At the r²SCAN level, orthorhombic Y3Cu2 (Cmmm) shows an average Bader volume of Y of 23.8 Å3 and an average Bader volume of Cu of 24.8 Å3. According to r2SCAN+rVV10, orthorhombic C5H6N2 (P212121) has an average Bader volume of C of 9.9 Å3, an average Bader volume of H of 5.1 Å3 and an average Bader volume of N of 15.9 Å3.